## SiF₄ on α-cristobalite SiO₂(101) with 4.9 Si-CH₃/nm², associative (non-dissociative) adsorption at 0.61 nm⁻²
r²SCAN+rVV10 results
E_def(surface): 0.01 eV
deformation energy of the adsorbate: 0.00 eV
E_int between the deformed adsorbate and surface: -0.26 eV
nonlocal vdW term of the adsorption energy: -0.18 eV
ΔZPVE upon adsorption: 0.01 eV
highest harmonic ν̃ of the adsorbate: 1023 cm⁻¹